DFT results

formula; symmetry; case; experimental value; theory; remark; result
LaMn2AlGaSi; P4mm; -; -; DFT-PBEsol; -; bulk modulus B 100 GPa
Be4 Mg2 S3 Se3; P3m1, no. 156; -; -; DFT-HSE06; -; "calculated direct gap E_g,dir 4.458 eV; m_h* (harmonic average over directions) 0.535 m₀; Hill shear modulus 35.26 GPa; Young's modulus E in the Hill approximation 91.05 GPa; elastic constant C11 124.3 GPa; elastic constant C12 45.85 GPa"
CsLiCdSe2; I-4m2; on the lattice of CsLiCdS2; -; RS-DDH; -; calculated direct gap E_g,dir 3.117 eV
C2 N4 Ta3 Ti3; P3m1, no. 156; -; -; DFT-r2SCAN; -; enthalpy of formation -1.32 eV per atom
magnesium orthogermanate; I4̄2d, no. 122; -; Mg2GeO4 (olivine, Pnma): density = 4.029 g/cm³ (single crystal, 298 K); DFT-r2SCAN; -; "density ρ 3.635 g/cc; average nearest-neighbor distance 1.818 Å; lattice constant a 7.095 Å; lattice parameter c 6.724 Å; average distance from Ge to its 4 nearest neighbors 1.759 Å"
Br6 In1 Se1 Tl1; I4̄, no. 82; -; -; SCAN; -; calculated direct gap E_g,dir 1.980 eV
Ba1 Hg1 Se2; Amm2, no. 38; +2% uniaxial strain along [100], other dimensions held; -; DFT-PBEsol; without LO-TO splitting; highest Γ-point phonon frequency 232 1/cm
CuAl2-type Ta₂Ni; -; +3% biaxial strain in the (001) plane, other dimensions held; -; PET-MAD-S 1.6 (machine-learned potential); -; "strain energy 35.59 meV/atom; half-trace of the in-plane stress tensor (compression negative) 11.48 GPa"
Al2 Co3 Fe1; P4/mmm, no. 123; -; -; DFT-r2SCAN; -; "lattice constant a 2.837 Å; lattice parameter c 8.511 Å; density ρ 6.946 g/cc; average nearest-neighbor distance 2.446 Å; average distance from Co to its 8 nearest neighbors 2.457 Å"
RhTeS2; C2/m; -; -; DFT-PBEsol; -; enthalpy of formation -0.35 eV per atom
Al1 Ga1 N2 Y6; Fm3̄m, no. 225; -; -; HSE12+SOC; -; calculated energy gap 0.00 eV
Bi1 In4 Pd4 Sb3; P4̄3m, no. 215; -; -; MACE-MPA-0 (machine-learned potential); -; bulk modulus B 66 GPa
C2 Cl1 F1 La2 N4; Pm, no. 6; -; -; DFT-HSE06; -; enthalpy of formation -1.53 eV per atom
W2IrRh5; Amm2; -; -; optB88-vdW; doubtful: it includes the strain energy of another functional's geometry; mixing energy relative to WIr₃ and WRh₃ in the P63/mmc structure -3.688 meV/atom
Cs1 H2 K1 S2; Pm, no. 6; -1% biaxial strain in the (100) plane; -; GW (G0W0 from HSE06); -; calculated energy gap 5.78 eV
Al1 Ir1 Mn1 Ta1; F4̄3m, no. 216; -; -; DFT (LDA); -; "v_L (polycrystal) 5.642 km/s; transverse wave speed c_T in a polycrystalline solid 3.072 km/s; θ_D^el 427.8 K"